the indium molybdenum oxide In2MoO6 (P42/mnm) was studied in HSE06, where its minimum vertical separation between the two lowest conduction bands near the CBM (HSE06, up to 5 eV) equals 1.26 eV. Within r²SCAN, the (110) surface of chalcopyrite CuGaSe2 (I-42d) is found to have a surface energy σ of 0.42 J/m^2. Within r²SCAN+rVV10, LaAuTl2 (I4/mmm) is found to have a net spin moment of 0.00 Bohr magnetons per atom. Within r²SCAN, the W-Al compound W11Al4 (P-1) is found to have a net spin moment of 0.00 Bohr magnetons per atom. Within r²SCAN+rVV10, against HSE06's band edges, substitutional Cu on the Zn site (Cu_{Zn}) in magnesium zinc selenide MgZnSe2 (Pmn21) is found to have an acceptor level position above E_v of 1.58 eV and a depth ΔE of the deepest defect level from the closer of E_c and E_v of 1.40 eV. Within revTPSS, the V-Ni compound V12Ni (R-3m) is found to have a site magnetic moment (max.) of 0.38 Bohr magnetons, a μ_0M_s of 0.07 T, a spin polarization ratio at the Fermi energy (absolute value) of 16 % and a FM stabilisation energy against the most favourable competing order of 10 meV per magnetic atom. Within r²SCAN, the Au-Zn-Al compound AuZnAl (Fddd) is found to have a B_0 of 105 GPa. Within r²SCAN, against HSE06's band edges, substitutional Mn on the vanadium site (Mn_{V}) in titanium vanadium oxide TiV2O7 (Pa-3) is found to have a position of the defect's donor level below E_CBM of 1.70 eV, an acceptor level position above E_v of 2.54 eV, a depth ΔE of the deepest defect level from the closer of E_c and E_v of 1.70 eV, a photon energy ħω_max at the maximum of the defect emission band of 0.98 eV and a classical capture barrier of 0.32 eV.